First-principles data

Formula & System & Method & Remark & Result \\
\hline
wurtzite-type GaN with yttrium substituted on 41.7% of the cation sites & stress-free, one quasi-random Ga28Y20N48 cell & HSE & this method missed its lab check & calculated band gap (counting any defect levels) 2.91 eV \\
5-layer stack of WS2 in AbA BcB CaC BcB AbA stacking & sites lettered from the bottom, anions in capitals & r2SCAN+rVV10 & - & lattice constant (fixed at the lone layer's) 3.173 Å; electrostatic potential step (vacuum above minus below) 0.0 mV; out-of-plane 2D polarization (positive upward) 0.000 pC/m \\
3C-carborundum & Si-site Gd (GdSi), charge -1 & r²SCAN & - & on-site force constant of Gd (in any direction) 23.4 eV/Å² \\
the aqueous equilibrium [Ir(OH)4(H2O)2] ⇌ [Ir(OH)5(H2O)]⁻ + H⁺ & - & PBE0-D3(BJ)/SMD//B3LYP-D4 with 12 explicit outer waters & the same calculation in ωB97M-V/SMD missed its lab check; the method's mean absolute error on like measurements is 2.2 log units & pKa at 25 °C 5.2 \\